Computed values

Al(SeO$_{3}$)$_{2}$·2H$_{2}$O [No. 14] was studied in HSE06, where its computed energy gap equals 0.00 eV.
Within HSE06, Zr2OsPtSb2 [I-42d] is found to have a computed energy gap of 1.75 eV.
Within HSE06, TlAcNb2O7 [P4/mmm] is found to have a computed energy gap of 3.09 eV.
Eu$_{2}$MgReO$_{6}$ [No. 14] was studied in r2SCAN, where its computed energy gap equals 0.00 eV.
Within r²SCAN+U, BaCeO$_{2}$Cl [No. 99] is found to have a computed energy gap of 0.88 eV.
Within r2SCAN, Y$_{3}$Co$_{3}$Ru [No. 63] is found to have a computed energy gap of 0.00 eV.
TlGaI$_{4}$ [No. 14] was studied in r²SCAN+rVV10, where its computed energy gap equals 2.82 eV.
LaInS$_{3}$ [No. 62] was studied in HSE06, where its computed energy gap equals 1.79 eV.
Within HSE06, KTP-type thallium titanyl phosphate is found to have a computed energy gap of 3.94 eV.
Li2SrBr4 [C2/m] was studied in HSE06, where its computed energy gap equals 5.79 eV.
Within HSE06, RhTeBr [No. 156] is found to have a computed energy gap of 1.43 eV.
Mn$_{3}$Ga$_{2}$Br$_{8}$ [No. 12] was studied in HSE06, where its computed energy gap equals 3.84 eV.
Within HSE06, alluaudite-type AgMn$_{3}$(H$_{2}$AsO$_{4}$)(AsO$_{4}$)$_{2}$ is found to have a computed energy gap of 2.99 eV.
InBrCl$_{2}$ [No. 2] was studied in HSE06, where its computed energy gap equals 4.36 eV.
Within HSE06, CrSbF$_{10}$ [No. 14] is found to have a computed energy gap of 3.13 eV.
RbSiHSe3 [C2/m] was studied in HSE06, where its computed energy gap equals 2.73 eV.
In experiments on CaSnO3 (orthorhombic perovskite), the band gap is 4.4 eV. Within HSE06, CaSnO3 [R-3c] is found to have a computed energy gap of 4.09 eV.
Experimentally, LaSF (P4/nmm) has an optical gap of 3.0 eV (tetragonal, PbFCl type, diffuse reflectance). LaSF [P4/nmm] was studied in GW (G0W0@r²SCAN), where its computed energy gap equals 3.06 eV.
La$_{3}$Al$_{3}$Sn$_{2}$ [No. 63] was studied in r2SCAN, where its computed energy gap equals 0.00 eV.
Within HSE06, GaAm$_{2}$SbO$_{7}$ [No. 74] is found to have a computed energy gap of 2.21 eV.
Within HSE06, Ba$_{2}$N$_{2}$Se [No. 15] is found to have a computed energy gap of 1.33 eV.
Ac$_{3}$NpO$_{6}$Cl$_{3}$ [No. 176] was studied in HSE06, where its computed energy gap equals 3.25 eV.
Li$_{4}$B$_{9}$S$_{9}$ [No. 2] was studied in HSE06, where its computed energy gap equals 3.66 eV.
SrSc2Te4 [Cmcm] was studied in r²SCAN+rVV10, where its computed energy gap equals 0.34 eV.